{"compound": "amorphous InGaZnO4 (cooled at 270 K/ps)", "system": "H atom (neighbours Zn at 1.63 Å (which has 3 O), Zn at 1.68 Å (4 O); nearest O at 2.56 and 2.79 Å) at an O vacancy holding one H (charge 0; as H on metal; the missing O was bonded to 2 In and 2 Zn; nearest metals Zn at 1.7 Å, Zn at 1.8 Å, Ga at 2.7 Å, In at 2.7 Å and Ga at 3.3 Å)", "method": "LAK on r2SCAN geometries", "remark": "a learned potential made the glass; it may ionize in a larger cell; this form is never the stable one in HSE06", "spin-up minus spin-down s-electron count in the atomic PAW sphere [electrons]": 0.002}
{"compound": "amorphous Ga2O3", "system": "H atom (neighbours Ga at 1.54 Å (which has 3 O); nearest O at 2.86 and 2.87 Å) at an O vacancy holding one H (charge 0; as H on metal; the missing O was bonded to 3 Ga; nearest metals Ga at 1.6 Å, Ga at 1.8 Å, Ga at 2.3 Å, Ga at 3.3 Å and Ga at 3.7 Å)", "method": "r²SCAN", "remark": "a learned potential made the glass; this form is never the stable one in HSE06", "spin-up minus spin-down s-electron count in the atomic PAW sphere [electrons]": 0.025}